formula & space group & system & lab value & theory & remark & result \\
\hline
InGeBr3 & R-3 & (10-11) surface, 12.2 Å film & - & PBEsol & - & ionisation energy 5.2 eV \\
MoRh₄Pt₄ (100) surface & I4/mmm & d_slab = 4.1 Å & - & MS-B86bl & - & mean density of states in a window of roughly ±0.2 eV centred on EF 1.771 states/eV per atom \\
Ca₂In₂Bi₃ (100) surface & C2/m & d_slab = 8.1 Å & - & EV93 & - & computed band-gap energy 0.0 eV \\
TiTaCr4 & F-43m & Zr substituting for Ti, 1 in 4 & - & BEEF-vdW & - & substitutional energy 0.3 eV \\
BaIrAs₂ (001) surface & Cmcm & d_slab = 9.0 Å & - & PBEsol & - & mean density of states in a window of roughly ±0.2 eV centred on EF 0.590 states/eV per atom \\
Y₂Rh₂Au (100) surface & P4/mbm & d_slab = 7.1 Å & - & HSE06 & - & mean density of states in a window of roughly ±0.2 eV centred on EF 0.348 states/eV per atom \\
Ni₂CuAl₄ & C2/m & - & - & MS1 & - & mean density of states in a window of roughly ±0.4 eV centred on EF 0.305 states/eV per atom \\
Hf₃Co₂Au₃ & P6̄2m & - & - & N12 & - & mean density of states in a window of roughly ±0.2 eV centred on EF 0.606 states/eV per atom \\
aluminium (101̄1) surface & R3̄m & d_slab = 12.2 Å & Al (fcc, Fm-3m): mean surface energy = 1.14 J/m² & MEAM (force field) & - & surface energy per unit area 0.6 J/m^2 \\
Zr4Bi3 & I-43d & - & - & r²SCAN & - & mean density of states in a window of roughly ±0.4 eV centred on EF 0.748 states/eV per atom \\
PbCd₅S₃Te₃ & Cm & neutral Cd vacancy (site 4 of 5), 36-atom supercell, elemental reference states & - & r²SCAN & doubtful & E_f 2.5 eV \\
La₄Zn₃Si₅ & P6̄m2 & In incorporated on the Zn sublattice (site 2 of 2), 1 of 9 replaced & - & PBEsol & - & mean density of states in a window of roughly ±0.4 eV centred on EF 0.439 states/eV per atom \\
AgGe₂As₃ & Cc & - & - & r²SCAN & - & minimum nearest-neighbour distance 2.395 Å \\
MoN & P31c & Hf substituting for Mo (site 1 of 2), 1 in 24 & - & optB88-vdW & - & mean density of states in a window of roughly ±0.4 eV centred on EF 0.406 states/eV per atom \\
post-perovskite magnesium metagermanate & Cmcm & Pt incorporated on the Ge sublattice, 1 of 6 replaced & - & r²SCAN & - & substitutional energy 3.4 eV \\
RuZnSn₄ & I4/mcm & neutral Zn vacancy, calculated in a cell of 24 atoms & - & r2SCAN+SOC & doubtful & mean density of states in a window of roughly ±0.4 eV centred on EF 0.233 states/eV per atom \\
Ca₂AgIn₅ & I4/mmm & neutral H interstitial defect, 32-atom supercell, elemental reference states & - & r²SCAN & doubtful: a reported test of magnetic order or of stability may not show what is said of it & E_f 0.1 eV \\
Mg₂Ru₂P & P4/mbm & - & - & PBEsol & - & formation enthalpy -0.4 eV/atom \\
TiNb₁₄Al & P4/mmm & neutral Nb vacancy (site 3 of 5), calculated in a cell of 32 atoms & - & r2SCAN+SOC & - & mean density of states in a window of roughly ±0.4 eV centred on EF 1.174 states/eV per atom \\
LiCa₅Zn₅Sn & Imm2 & - & - & SG4 & - & formation enthalpy -0.2 eV/atom \\
Ba₃SiCl₂ (100) surface & Immm & d_slab = 4.7 Å & - & HSEsol & doubtful: it includes the strain energy of another functional's geometry & surface energy per unit area 0.5 J/m^2 \\
Cs₂InCrI₆ & Fm3̄m & neutral Cs vacancy, calculated in a cell of 40 atoms & - & r²SCAN & not the ground state; doubtful: the moment doesn't fit the electron count, so bands are partly filled on this k-mesh & total spin magnetic moment of the cell 12 μB; highest spin moment of any atom 3.294 μB \\
InAl2N2P & Cm & neutral P vacancy (next to 4 Al), 36-atom cell, from the pure elements & - & PET-OMat-S (machine-learned potential) & - & E_f 2.6 eV \\
tantalum diboride (100) surface & I4₁/amd & d_slab = 9.5 Å & - & PET-MAD-S 1.6 (machine-learned potential) & - & surface energy per unit area 2.6 J/m^2 \\